Computed values

DFT-r2SCAN gives orthorhombic Ba<sub>3</sub>Ag<sub>4</sub>Sn<sub>4</sub> (Immm, #71) a theoretical VBM–CBM gap of 0.00 eV.
DFT-HSE06 predicts that orthorhombic LiNd<sub>2</sub>HO<sub>3</sub> (Immm, #71) (remark: 4f levels left out) has a theoretical minimum direct band gap of 4.15 eV.